Task: estimate the r2SCAN result for Mg4GeSnO8 [P2/m, no. 10].
Answer: hole conductivity effective mass (directional harmonic mean) 1.708 m_e

Q: What does r2SCAN+D3(BJ) give for CsGeIBr2 [P4/mmm, no. 123]?
A: The hole conductivity effective mass (directional harmonic mean) is 0.059 m_e.

Q: What does PBEsol give for cubic LAO [Pm-3m, no. 221] (+0.8% biaxial strain parallel to (001)) (remark: doubtful)?
A: The hole conductivity effective mass (directional harmonic mean) is 0.882 m_e.

Task: estimate the PBEsol result for beta-quartz silica (-2.4% biaxial strain parallel to (0001)) (remark: doubtful).
Answer: hole conductivity effective mass (directional harmonic mean) 2.192 m_e

Q: What does r2SCAN+D4 give for GaB7N8 [Imm2, no. 44] (P = 0.5 GPa)?
A: The hole conductivity effective mass (directional harmonic mean) is 0.782 m_e.

Task: estimate the r2SCAN result for HfZrTi2O8 [Cm, no. 8] (remark: doubtful).
Answer: hole conductivity effective mass (directional harmonic mean) 5.105 m_e

Q: What does r2SCAN give for Lu2ScAlO6 [I4/m] (at 4 GPa) (remark: doubtful)?
A: The hole conductivity effective mass (directional harmonic mean) is 1.355 m_e.

Q: What does PBEsol give for CsLuC2O6 [C2/c, no. 15] (uniaxial strain ∥ [100]: -1%) (remark: doubtful)?
A: The hole conductivity effective mass (directional harmonic mean) is 2.582 m_e.

Q: What does PBEsol give for Pb3HfTi2O9 [P4mm, no. 99]?
A: The hole conductivity effective mass (directional harmonic mean) is 0.492 m_e.

Q: What does PBE give for Hf2Zr3O10 [R-3m, no. 166] (+1.5% biaxial strain parallel to (11-20))?
A: The hole conductivity effective mass (directional harmonic mean) is 0.719 m_e, the E(ε) − E(0) is 5.640 meV per atom and the half-trace of the in-plane stress tensor (compression negative) is 5.635 GPa.

Task: estimate the PBEsol result for cubic boron phosphide.
Answer: hole conductivity effective mass (directional harmonic mean) 0.276 m_e

Q: What does AM05 give for α-lithium aluminum hexahydride?
A: The hole conductivity effective mass (directional harmonic mean) is 1.005 m_e.

Task: estimate the LDA result for bismuth sodium titanate (NaBiTi2O6) [P4mm, no. 99] (+1.5% biaxial strain parallel to (001)) (remark: doubtful).
Answer: hole conductivity effective mass (directional harmonic mean) 1.558 m_e

Q: What does PBEsol give for Al3As2Sb [Cm, no. 8] (remark: doubtful)?
A: The hole conductivity effective mass (directional harmonic mean) is 0.384 m_e.

Task: estimate the r2SCAN+D3(BJ) result for WMo3S8 [Pmm2, no. 25] (+1.5% biaxial strain parallel to (010)).
Answer: hole conductivity effective mass (directional harmonic mean) 0.655 m_e, E(ε) − E(0) 6.973 meV per atom and half-trace of the in-plane stress tensor (compression negative) 4.237 GPa

Task: estimate the revPBE result for LiZnP [F-43m].
Answer: hole conductivity effective mass (directional harmonic mean) 0.222 m_e